Computed values

- Ti$_{4}$Ba$_{3}$O$_{9}$ in #166, point defect V$_\text{Ti}$[0] (site 2 of 2), supercell of 32 atoms: GGA-PBEsol density of states within about 0.4 eV of the Fermi level 0.349 states/eV per atom, spin polarisation near the Fermi level 22.25 %, net spin moment of the cell 3.176 μB, largest spin moment on one atom 0.452 μB
- Pt$_{2}$RhB in #59: HSE density of states within about 0.4 eV of the Fermi level 0.477 states/eV per atom